First-principles data

Crystal & Space group & System & Method & Remark & Result & experiment \\
\hline
Mg$_5$P$_8$ & C2/m, #12 & Be on the Mg site (Be$_{\mathrm{Mg}}$) (site 3 of 3), 1 in 20 & MACE-MPA-0 (machine-learned potential) & - & substitution energy 1.71 eV & - \\
BaMnGa$_3$ & P4/mmm, #123 & Al on the Ga site (Al$_{\mathrm{Ga}}$), 1 in 18 & PBE0 & - & net spin moment of the cell 0.000 μB; largest spin moment on one atom 3.255 μB & - \\
Ta$_3$Ti$_2$Ru$_7$ & P-3m1, #164 & - & GGA-PBEsol & - & volume 15.4 Å³ per atom & - \\
Pt2In3 & P-3m1 & - & HSE & - & density of states within about 0.4 eV of the Fermi level 0.207 states/eV per atom & - \\
palmierite-type Ba$_3$Nb$_2$O$_8$ & R-3m, #166 & - & DD-RSH-CAM & - & calculated widest gap near the Fermi level 7.696 eV; calculated gap between filled and empty levels 7.696 eV & - \\
V$_4$Cr$_3$ & Cm, #8 & (010) slab, 7.2 Å film & r²SCAN & - & density of states within about 0.2 eV of the Fermi level 1.118 states/eV per atom & - \\
YNiIn$_2$ & Cmcm, #63 & - & r²SCAN & - & density of states within about 0.4 eV of the Fermi level 0.428 states/eV per atom & - \\
SiS$_2$ & Pna2$_1$, #33 & (110) slab, 13.9 Å film & HSE & - & ionization potential 6.94 eV & - \\
K$_4$MgCdSn$_2$ & P-6m2, #187 & (11-20) slab, 13.0 Å film & PET-MAD-S 1.6 (machine-learned potential) & - & surface energy 0.35 J/m² & - \\
Mg$_2$Ga & P-62m, #189 & (10-10) slab, 6.7 Å film & HSE & doubtful: it includes the strain energy of another functional's geometry & surface energy 0.78 J/m² & - \\
Zr$_3$PtCu$_2$Al$_3$ & P-62m, #189 & (10-10) slab, 22.7 Å film & HSE & - & calculated band gap 0.00 eV & - \\
LaYS$_3$ & P2$_1$/m, #11 & (100) slab, 15.6 Å film & r²SCAN & - & electron affinity 4.30 eV & - \\
Cr2CoNi5 & I4/mmm & - & GGA-PBEsol & doubtful & bulk modulus 227 GPa & - \\
Pt4Pd5Ge4 & P-1 & neutral Pt vacancy, 26-atom cell & vdW-DF3-opt1 & - & density of states within about 0.4 eV of the Fermi level 0.360 states/eV per atom & - \\
RbNa$_2$Au$_3$BiSb & R3m, #160 & - & r²SCAN & - & volume 27.7 Å³ per atom & - \\
CsK2At3 & P-3m1 & (10-10) surface, 18.1 Å film & HISS & - & calculated smallest direct gap 3.306 eV & - \\
Ba2CaTeO6 & Fm-3m & (110) surface, 8.9 Å film & HISS+SOC & - & calculated band gap 4.36 eV & - \\
Mg$_2$CdZn$_2$Se$_5$ & I-4m2, #119 & (100) slab, 6.2 Å film & r2SCAN+D4 & - & ionization potential 5.79 eV & - \\
6R-TaS$_2$ & - & Sb on the S site (Sb$_{\mathrm{S}}$) (site 1 of 4), 1 in 16 & rVV10 & doubtful: the cells may differ in a second way, such as a distortion that only some of them made, so their differences needn't come from the stated change & density of states within about 0.4 eV of the Fermi level 0.553 states/eV per atom & - \\
TaPd$_3$ & Pmmn, #59 & (001) slab, 4.8 Å film & r²SCAN & - & mean distance to the nearest neighbour 2.613 Å; distance between the film's outermost nuclei 3.118 Å; shortest distance between two atoms 2.573 Å & - \\
ordered Ba$_{0.5}$Sr$_{0.5}$Al & Cmcm, #63 & (100) slab, 9.0 Å film & GGA-PBEsol & - & density of states within about 0.2 eV of the Fermi level 1.225 states/eV per atom & - \\
CdO & P6$_3$/mmc, #194 & (10-10) slab, 10.0 Å film & HSE & - & calculated smallest direct gap 1.677 eV & CdO (Fm-3m): smallest direct gap 2.26 eV (polycrystal, optical, degenerate n-type, annealed at 900 C, Burstein-shifted, photocurrent spectroscopy) \\
ordered Mg$_{0.5}$Hg$_{0.5}$S & Pmc2$_1$, #26 & (010) slab, 14.0 Å film & r²SCAN & - & electron affinity 4.64 eV & - \\
Sr$_2$Pd$_4$As$_3$ & C2, #5 & neutral As vacancy (V$_{\mathrm{As}}$) (4-fold site), 36-atom cell & HSE & - & density of states within about 0.4 eV of the Fermi level 0.297 states/eV per atom & - \\
TcBr$_3$ & Pmmn, #59 & - & r²SCAN & - & density of states within about 0.4 eV of the Fermi level 0.861 states/eV per atom & - \\
Rb$_2$UO$_4$ & I4/mmm, #139 & neutral interstitial Rb (Rb$_{\mathrm{i}}$), 35-atom cell, from the pure elements & r²SCAN & doubtful: it includes the strain energy of another functional's geometry & formation energy 0.53 eV & - \\
HfTi5In6 & Immm & - & r²SCAN & - & lattice constant a 4.239 Å; lattice constant b 8.601 Å; lattice constant c 12.74 Å & - \\
Ga$_4$Al$_2$PAs$_5$ & P1, #1 & - & SCAN & - & calculated widest gap near the Fermi level 1.345 eV; calculated gap between filled and empty levels 1.345 eV & - \\
CuAgHgSiSe$_2$Te$_2$ & Aem2, #39 & - & r²SCAN & - & volume 26.9 Å³ per atom & - \\
BaPdSbO6(11-20) surface & P312 & d_slab = 5.3 Å & BLYP & doubtful: it includes the strain energy of another functional's geometry & surface energy 0.80 J/m² & - \\
La$_3$PAs$_2$ & Immm, #71 & (010) slab, 12.1 Å film & BEEF-vdW & doubtful: it includes the strain energy of another functional's geometry & surface energy 0.64 J/m² & - \\
In6P3AsSb2 & Pm & neutral As-on-In antisite (site 4 of 6), 24-atom cell & HSE & - & calculated gap between filled and empty levels 0.000 eV & - \\